HSE06 gives Au2NaKS2 (Amm2, orthorhombic) an E_form of -0.8 eV per atom.
r2SCAN gives Ti4RuBe3 (Im-3m, cubic) (remark: doubtful: it includes the strain energy of another functional's geometry) an E_form of -0.3 eV per atom.
r2SCAN+SOC predicts that SnNa2H6 (Fm-3m, cubic) has an E_form of 0.1 eV per atom.
LDA predicts that Mo2TiTaP4 (Pmm2, orthorhombic) has an E_form of -1.0 eV per atom.
PBEsol gives InHf2C MAX phase (P63/mmc, hexagonal) an E_form of -0.8 eV per atom.
PET-OMAD-S (machine-learned potential) predicts that KMgP (P4/nmm) has an E_form of -0.7 eV per atom.
revTPSS predicts that Cd4S3Te (Pm, monoclinic) has an E_form of -0.5 eV per atom.
r2SCAN predicts that In7P4Sb3 (R3m, rhombohedral) has an E_form of -0.3 eV per atom.
BEEF-vdW predicts that PbZn3Se3Te (P3m1) has an E_form of -0.5 eV per atom.
MACE-MPA-0 (machine-learned potential) gives BiPO4 (Cmcm, orthorhombic) an E_form of -2.1 eV per atom. In the lab, BiPO4 (monoclinic, P21/c) shows a formation enthalpy of -1173 kJ/mol.
r2SCAN gives HgCd3STe3 (P3m1, trigonal) an E_form of -0.5 eV per atom.
HSE06 gives ZrScS (P4/nmm, tetragonal) an E_form of -1.3 eV per atom.
LDA gives MgHgSe2 (R-3m) an E_form of -0.6 eV per atom.
LAK predicts that ZrScMg (I4mm, tetragonal) has an E_form of -0.1 eV per atom.
AM05 gives Ag2BaP4 (Fddd, orthorhombic) (remark: doubtful: it includes the strain energy of another functional's geometry) an E_form of -0.3 eV per atom.
PET-OMat-S (machine-learned potential) predicts that InRh2Mg (P4/mmm, tetragonal) has an E_form of -0.5 eV per atom.